Computed values

PET-OMAD-S (machine-learned potential) gives NaLiSbNbS6 (R3) (uniaxial strain ε = +4.5% along [0001]) a strain-induced change in total energy of 3.712 meV atom⁻¹ and an axial stress under uniaxial loading (tensile positive) of 1.032 GPa.

revPBE gives CaF2 (Pmc2_1) (applied [100]–[010] shear of +2.25%) a strain-induced change in total energy of 0.036 meV atom⁻¹ and a τ of 0.039 GPa.

SCAN predicts that CuPt-ordered GaAlAs2 (R3m) (+3% uniaxial strain along [1-100]) has a strain-induced change in total energy of 7.136 meV atom⁻¹ and an axial stress under uniaxial loading (tensile positive) of 3.371 GPa.

PBEsol gives ordered LiTa0.5Nb0.5O3 (R-3) (uniaxial strain ε = -1% along [11-20]) a strain-induced change in total energy of 0.857 meV atom⁻¹ and an axial stress under uniaxial loading (tensile positive) of -2.212 GPa.

EAM (force field) gives TiFe (Pm-3m) (+2.4% biaxial strain in the (001) plane) a strain-induced change in total energy of 6.508 meV atom⁻¹ and an average in-plane stress (tensile positive) of 3.157 GPa.

PBE predicts that ordered Ga0.5Al0.5P (Cm) ((001) in-plane biaxial strain of -0.8%) has a strain-induced change in total energy of 1.303 meV atom⁻¹ and an average in-plane stress (tensile positive) of -1.250 GPa.

PET-OMat-S (machine-learned potential) gives M'-YTaO4 ((001) in-plane biaxial strain of -1.2%) a strain-induced change in total energy of 2.612 meV atom⁻¹ and an average in-plane stress (tensile positive) of -2.870 GPa.

PET-OMat-S (machine-learned potential) gives SiO2 (Fd-3m) (uniaxial [001] strain of +3.6%, laterally clamped) a strain-induced change in total energy of 12.72 meV atom⁻¹ and an axial stress under uniaxial loading (tensile positive) of 6.473 GPa.